When Zr3RuW2Si3 (Amm2) is calculated with r²SCAN (remark: doubtful: it includes the strain energy of another functional's geometry), the E<sub>f</sub> is -0.73 eV per atom.
We ran PET-OMat-S (machine-learned potential) on neutral antisite Al on the Ga sublattice in GaAlNP (P3m1) (36-atom supercell, elemental reference states) and found that its E<sub>form</sub> is -1.21 eV.
We ran PBEsol0 on ScGaO<sub>3</sub> (R3c) and found that its computed bandgap energy is 6.34 eV.
We ran r²SCAN on Hf<sub>3</sub>ZrMo<sub>2</sub>N<sub>6</sub> (R3) and found that its a is 5.245 angstrom, its cell length c is 17.21 angstrom, its crystallographic density D<sub>x</sub> is 10.96 g/cm^3, its average nearest-neighbor distance is 2.242 angstrom and its mean Mo–neighbor distance (6 nearest neighbors) is 2.251 angstrom.
We ran GGA-PBEsol on the (110) surface plane of thortveitite-type Mg<sub>2</sub>As<sub>2</sub>O<sub>7</sub> (t<sub>film</sub> = 10.2 Å) and found that its specific surface energy is 0.55 J/m^2.
We ran MACE-MPA-0 (machine-learned potential) on the (001) surface plane of TiO<sub>2</sub> (Pnma) (t<sub>film</sub> = 13.5 Å) (remark: doubtful) and found that its specific surface energy is 0.84 J/m^2. As measured, TiO2 (rutile, P42/mnm) has a mean surface energy of 2.2 J/m² (calorimetry).
When a neutral O vacancy (site 2 of 3) in GeSi<sub>3</sub>O<sub>8</sub> (Cmmm) (supercell of 24 atoms) is calculated with r²SCAN, the average outward breathing displacement of the defect's nearest neighbours is -0.029 angstrom and the maximum host-atom displacement is 0.079 angstrom.
When the (110) surface of SrCaSbI (P4/mmm) (16.5 Å film) is calculated with HSE06+D4, the ionization potential is 3.72 eV.